Computed values

* SrLaF5 in #15: PET-MAD-S 1.6 (machine-learned potential) ΔEf -4.4 eV/atom
* C2N4O4S3 in C2/c: LDA electron band mass 2.29 m₀
* TaNb5Co4Ni2 in #44: TM mean density of states in a window of roughly ±0.4 eV centred on EF 0.883 states/eV per atom, spin polarization near the Fermi level 12.25 %, largest local magnetic moment (spin contribution) 0.917 Bohr magnetons
* Mg4S2SeTe in #156: PBEsol unit-cell edge length a 4.206 angstrom, lattice constant c 13.49 angstrom, calculated density 2.955 g/cm^3, mean distance to the closest neighbouring atom 2.514 angstrom, d_min(Mg–first shell) 2.441 angstrom, distance from magnesium to the furthest atom in its first coordination sphere 2.800 angstrom
* Cs3RbOCl2 in #71: HSE06 calculated density 3.413 g/cm^3, mean distance to the closest neighbouring atom 3.024 angstrom, unit-cell edge length a 5.509 angstrom, lattice constant b 5.734 angstrom, lattice constant c 17.59 angstrom, average distance from the Cl site to its 9 nearest neighbors 3.820 angstrom
* Nb2Co in #164: PET-OMat-S (machine-learned potential) mean atomic volume 16 Å^3/atom
* CdBiAsO5 in #2: r2SCAN ΔEf -1.5 eV/atom
* AuCu7 in #225: GFN1-xTB (tight binding) (remark: without LO-TO splitting) highest Γ-point phonon frequency 158 cm⁻¹
* Hf3Nb3Ge2Si in #189: SevenNet-0 (machine-learned potential) compression modulus 157 GPa
* Mn2AlZn in #123: PBEsol mean atomic volume 13 Å^3/atom
* Al7P4As3 in R3m: PBE0-1/3 calculated band gap 3.1 eV
* ReWCr10 in #2, (001) plane strained biaxially by +1%: BEEF-vdW calculated band gap 0.0 eV
* Pt5PdCo6 in #71, (001) plane strained biaxially by +1.6%: PET-OMat-S (machine-learned potential) average in-plane normal stress (+ tensile, − compressive) 3.465 GPa
* C8H5ClN4 in P-1, at 3 GPa: r2SCAN+D3(BJ) (remark: doubtful: two programs disagree under rVV10) hole effective mass (harmonic mean over directions) 1.319 m₀
* Pb2NiF6 in P-3m1: rSCAN (remark: doubtful) hole effective mass (harmonic mean over directions) 6.043 m₀
* Mg5Lu in #123: rSCAN 589 nm reflectivity 76.94 %, real refractive index (589 nm) 1.966, extinction coefficient at 589 nm 5.030, real refractive index (193 nm) 0.340, extinction coefficient at 193 nm 1.457